DFT results

crystal & symmetry & theory & result \\
\hline
HfMoZn4 & F-43m & r2SCAN & interband part of Im ε(ω) at a photon energy of 0.5 eV 77; interband part of Im ε(ω) at a photon energy of 0.75 eV 41; interband part of Im ε(ω) at a photon energy of 1 eV 47; interband part of Im ε(ω) at a photon energy of 1.25 eV 19; interband part of Im ε(ω) at a photon energy of 1.5 eV 18; interband part of Im ε(ω) at a photon energy of 2 eV 21 \\
orthorhombic Zr$_3$Rh$_4$Cu intermetallic & Pmmm & r2SCAN & interband part of Im ε(ω) at a photon energy of 3 eV 22; interband part of Im ε(ω) at a photon energy of 5 eV 13 \\
monoclinic Ca$_3$ZnAl$_3$ intermetallic & C2/m & r2SCAN & interband part of Im ε(ω) at a photon energy of 3 eV 8.5; interband part of Im ε(ω) at a photon energy of 5 eV 4.7 \\
Hf5Al3N & P63/mcm & r2SCAN & interband part of Im ε(ω) at a photon energy of 3 eV 12; interband part of Im ε(ω) at a photon energy of 5 eV 7.9 \\